Calculated properties

| compound | method | adhesion energy [meV/Å^2] | van der Waals gap [Å] | interface dipole energy [eV] |
|---|---|---|---|---|
| monolayer CH stacked on monolayer PtTeSe | r2SCAN+rVV10 | 14.1 | 2.74 | -0.204 |
| monolayer GaS stacked on monolayer WTe₂ | r2SCAN+rVV10 | 14.6 | 3.73 | -0.0128 |
| monolayer MgBr₂ stacked on monolayer PtSeS | r2SCAN+rVV10 | 11.1 | 3.52 | -0.114 |
| monolayer BiOCl stacked on monolayer MoSi₂N₄ | r2SCAN+rVV10 | 15.8 | 3.23 | 0.0136 |
| monolayer MoSSe stacked on monolayer WSe₂ | r2SCAN+rVV10 | 17.6 | 3.55 | 0.0189 |
| monolayer CdBr₂ stacked on monolayer BiTeCl | r2SCAN+rVV10 | 8.79 | 3.37 | -0.0109 |
| monolayer SnSb₂Te₄ stacked on monolayer GaSe | r2SCAN+rVV10 | 13.2 | 3.56 | 0.0131 |
| monolayer InOBr stacked on monolayer In2Se3-oct | r2SCAN+rVV10 | 10.2 | 3.48 | -0.0490 |
| SnSb2Te4 on BiBrTe | r2SCAN+rVV10 | 13.1 | 3.63 | 0.00204 |
| monolayer phosphorene stacked on monolayer ZrSSe | r2SCAN+rVV10 | 16.7 | 3.40 | -0.0888 |
| HgI2 on Cu2WS4 | r2SCAN+rVV10 | 9.02 | 3.43 | -0.0192 |
| monolayer CH stacked on monolayer WTe₂ | r2SCAN+rVV10 | 14.8 | 3.03 | -0.0775 |